First-principles data

r²SCAN with HSE06 band edges run on anosovite-type tantalum(V) nitride, substitutional Zr impurity at the Ta site (Zr_{Ta}), Wyckoff position 4c, coordinated by 6 N at 2.08 Å on average, μ_Zr = -2.89 eV and μ_Ta = -1.68 eV referenced to the elemental phases (remark: not checked against measurements) finished: formation energy (charge +3, Fermi level at VBM) = -0.71 eV, formation energy (charge +2, Fermi level at VBM) = 0.25 eV, formation energy (charge +1, Fermi level at VBM) = 1.52 eV, formation energy (charge -1, Fermi level at VBM) = 1.93 eV, defect formation energy at mid-gap = 0.79 eV
rev-vdW-DF2 run on cyclo[CH2CH2CH2CHCH]* + * → cyclo[CH2CH2CHCHCH]* + H* on CoSi2(110) (Co/Si-terminated) (remark: not checked against measurements) finished: ΔE of reaction with adsorbates at infinite separation = 0.52 eV
a collision-limit estimate on r²SCAN-D4//PBE0-D3(BJ) run on gas-phase reaction Te(NiPr2)2 → Te(NiPr2) + NiPr2 (remark: not checked against measurements) finished: upper bound on log10(k∞/s⁻¹) at 200 °C = 6.0, upper bound on log10(k∞/s⁻¹) at 300 °C = 8.6, upper bound on log10(k∞/s⁻¹) at 400 °C = 10.4
RPBE//rev-vdW-DF2 run on reaction Ti(CH3CH(CH2)CH3)Cl3* + H* → TiCl3* + CH3CH(CH3)CH3* on Al-terminated γ-TiAl(110) (remark: this method puts whole depositions too far uphill; may include the slab's own magnetism) finished: ΔE of reaction with adsorbates at infinite separation = -0.48 eV
harmonic transition-state theory on RPBE//rev-vdW-DF2 run on the reaction Ru(CH2C(CH)CH2)(CO)3* → Ru(CO)3* + CH2C(CH)CH2* on Al-terminated RuAl(100) finished: log10 k_fwd (s⁻¹) at 200 °C = 9.9, log10 k_fwd (s⁻¹) at 300 °C = 10.6, log10 k_fwd (s⁻¹) at 400 °C = 11.0, log10 of the reverse rate constant in s⁻¹ at 300 °C, per site at unit coverages = 1.1
ωB97M-V/C-PCM//B3LYP-D4 run on Zn–O bond scission in Zn(OH)(H2O)2–OSn(OH)3 by the OH⁻ ion in water (cluster model of In-, Ga-, Zn- or Sn-based oxides like IGZO or ITO), hydrolytic pathway, 1 M etchant, 3 added explicit waters (remark: this method missed its lab check; includes the metal's uptake of water; the metal may hold too few waters; forms with a further bridge, which can be much lower, were left out) finished: complexation free energy at 25 °C (reactant complex minus separated reactants) = -145.6 kJ/mol, Gibbs free energy of activation for Zn–O bond cleavage at 25 °C relative to the separated reactants = -88.8 kJ/mol, relative free energy of the product complex (PC) at 25 °C, with the sum of the isolated reactants set to zero = -98.3 kJ/mol
harmonic transition-state theory on r²SCAN+rVV10//rev-vdW-DF2 run on reaction H2O* + Cl* → HCl* + OH* on Si-terminated NiSi2(111) (remark: the same calculation in rev-vdW-DF2 missed its lab check on barriers) finished: log10 of the reverse rate constant in s⁻¹ at 300 °C, per site at unit coverages = 11.3
CCSD(T)//ωB97X-D3(BJ) run on removal of one fluorine atom from an isolated TiF(OH) molecule to leave Ti(OH) (remark: not checked against measurements; a ground state's spin is unsure) finished: bond dissociation energy (BDE) at 0 K = 6.78 eV
detailed balance with unit sticking on r²SCAN+rVV10//rev-vdW-DF2 run on cyclo[CH2CH2CH2CH2CHCH] adsorbate on the Si-terminated (110) surface of Mo3Si (remark: the same calculation in rev-vdW-DF2 missed its lab check on binding energies) finished: log10 of the thermal desorption rate constant k_des in s⁻¹ at 200 °C = 9.6, log10 of the thermal desorption rate constant k_des in s⁻¹ at 300 °C = 10.7, log10 of the thermal desorption rate constant k_des in s⁻¹ at 400 °C = 11.5
ωB97M-V//ωB97X-D3(BJ) run on gaseous guan⁺, rearranged, cation of: the neutral radical of the N,N'-diisopropyl-2-dimethylamidoguanidinato ligand finished: lowest-energy spin multiplicity = 1
r²SCAN+rVV10 run on Si(111) whose top-layer Si atoms each carry one H, etch step F2(g) → F (on its neighbour Si and a further Si) + F (on the site's own Si), with the surface's Si-Si parted (the first reaction of F2 near the Si-Si back bond of (*Si)3SiH), 1.15 nm² supercell finished: zero-point contribution to the reaction energy, referenced to the separated reactants and taken to the product = 0.06 eV
PBEsol ΔSCF on HSE06 geometries run on SiO2 on Si(110) (model 2), Si atom (bonded to 1 H at 1.49 Å and 3 Si at 2.28 to 2.34 Å; 2.1 Å into the Si from the interface) in a stack (remark: atoms' shifts narrowly missed their lab check; one small model of the interface; the frozen core made Si's shifts 12% too large in test molecules) finished: Si 2p binding energy shift relative to the average inside the Si layer = -0.08 eV, initial-state (IS) term of the Si 2p core-level shift (CLS) with the mean line inside the Si taken as zero = -0.34 eV, core-hole screening contribution to the Si 2p shift with respect to the average line inside the elemental silicon = 0.26 eV